DFT results

compound; space group; case; functional; computed electronic band gap [eV]
trigonal Zn3CdMg2O6; No. 156; biaxial ε∥ = +1%, (11-20) plane; HSE06@PBE; 2.70